| crystal | space group | system | experimental value | theory | result |
|---|---|---|---|---|---|
| ZrNiBi | Cmcm | 2D sheet, 1 monolayer | - | r2SCAN+D3(BJ) | work function 4.19 eV |
| Rb<sub>3</sub>TaSe<sub>2</sub>Po<sub>2</sub> | Fmm2 | (110) facet, 12.7 Å thin film | - | LDA | surface energy 0.25 J/m² |
| Mg<sub>2</sub>Zn<sub>2</sub>S<sub>3</sub>Te | Cm | - | - | HSE06 | formation energy -1.09 eV per atom |
| RhAuCu<sub>4</sub> | F-43m | neutral Cu vacancy, simulation box of 24 atoms | - | GGA-PBEsol | density of states within about 0.4 eV of the Fermi level 0.500 states/eV per atom |
| Ta<sub>3</sub>Sn | P4/mmm | Sn-site Bi, substituted fraction x = 1/8 | - | HSE06 | density of states within about 0.4 eV of the Fermi level 0.566 states/eV per atom |
| wurtzite InSb | P6<sub>3</sub>mc | - | InSb (sphalerite, F-43m): band gap 0.17 eV (300 K, direct) | HSE06 | calculated widest gap near the Fermi level 0.349 eV; calculated gap between filled and empty levels 0.349 eV |
| Nb<sub>4</sub>Mn<sub>5</sub>Al | P4/mmm | - | - | HSE06 | net magnetic moment 0.57 μB per atom |
| ZrB<sub>2</sub> | P-3m1 | - | - | r²SCAN | lattice constant a 3.167 Å; lattice constant c 3.552 Å |
| MgZn<sub>2</sub>O<sub>3</sub> | P-3m1 | (11-20) facet, 7.5 Å thin film | - | r2SCAN+D3(BJ) | ionization potential 4.91 eV |
| Ca<sub>2</sub>Cu<sub>3</sub>ZnGa<sub>4</sub> | P-4m2 | neutral Ga-on-Cu antisite defect (4-fold site), simulation box of 30 atoms | - | GGA-PBEsol | density of states within about 0.4 eV of the Fermi level 0.387 states/eV per atom |
| Ca<sub>2</sub>Ir<sub>2</sub>Al<sub>3</sub> | C2/m | neutral Ir-on-Al antisite defect (next to 3 Al and 3 Ir), simulation box of 28 atoms | - | r²SCAN | density of states within about 0.4 eV of the Fermi level 0.483 states/eV per atom |
| CdHgSeTe | Pmc2<sub>1</sub> | - | - | GGA-PBEsol | shear modulus (Hill average) 13.56 GPa; Young's modulus (Hill average) 37.00 GPa; Poisson's ratio (Hill average) 0.365 |